Simulation summary

low-cristobalite SiO₂(101) carrying 4.9 single silanol (≡Si–OH) sites per nm², etch step (*O)SiF3 + CH2F2(g) → *OCH2F + SiF4(g) (CH2F2 breaking the last Si-O back bond; once the site has reacted with 2 HF), in-plane cell area of 1.63 nm² / r2SCAN+rVV10 (remark: charges from the smooth valence density) / Bader charge of the reacting Si atom at the transition state 3.32 e / Bader charge of the reacting O atom at the transition state -1.50 e / Bader charge of the reacting C atom at the transition state 0.77 e / Bader charge of the reacting F atom at the transition state -0.83 e